Ga6InAlN8 in P-42m, +0.5% biaxial strain in the (001) plane by GFN1-xTB (tight binding) → strain energy per atom 0.288 meV/atom, mean in-plane stress σ∥ (positive = tensile) 0.683 GPa
Nb4TaHfN6 in #6, ε_[010] = -1.2%, uniaxial by PET-OMAD-S (machine-learned potential) → strain energy per atom 1.826 meV/atom, uniaxial tensile stress (negative in compression) -4.762 GPa
ordered In0.5Al0.5As in #216 by PBEsol → electron effective mass m* 0.04 m_e
SrHfP2 in R-3m by LAK (remark: doubtful: it includes the strain energy of another functional's geometry) → E_f -1.32 eV per atom